transition-state theory on HSE06-D3(BJ)//r2SCAN+rVV10 (no better than guessing on published processes) run on wurtzite CoO(0001) with 5.7 bridging OH per nm² (a model of cobalt's native oxide) versus amorphous SiO2 with 4.1 OH per nm², initial uptake of tricarbonyl(trimethylenemethane)ruthenium after the inhibitor acetic acid (100 Pa; a layer with a one-molecule gap in each cell wherever it stays), P_prec = 10 Pa (remark: r2SCAN+rVV10 missed its lab check on sticking probabilities; first steps on ideal surfaces, not a film's selectivity; one patch of a glass that a learned potential made; the limits are for a further step that takes 1 s or no time; the reference surface relaxed to a lower form; the slab has a lower form; this approach missed its lab check on selectivity; uptake on oxidised Co may be too high) finished: lower limit of log10 of the uptake rate on oxidised Co over that on SiO2 at 250 °C = -4.5, upper limit of the base-10 logarithm of the uptake rate on oxidised cobalt relative to SiO2 at 250 °C = -1.5